First-principles data

Within r²SCAN+rVV10, monoclinic Sb2As2Se5I2 (C2) is found to have a volume of 30.4 Å³/atom.